{"compound": "orthorhombic MoNbC2", "space_group": "#25", "system": "neutral molybdenum vacancy (V(Mo)), 32-atom cell, from the pure elements", "method": "PBEsol", "formation energy [eV]": 5.3}